Formula & System & Method & Shortest Au–O bond distance to the ligand's carboxyl O [Å] & d$_{max}$(Au–O_carboxyl) [Å] & Bond length R(Au–OH) [Å] & Au–OH2 bond length [Å] \\
\hline
aqueous [Au(C3H2O4)(OH)(H2O)] & square planar, singlet, ligand bound by 2 carboxyl O; ligand, in any protonation state: malonate & B3LYP-D4/C-PCM with no outer waters & 1.974 & 2.017 & 1.967 & 2.062 \\